First-principles data

PBEsol predicts that MgHg2F6 (P-31m) has a static relative permittivity of 8.9.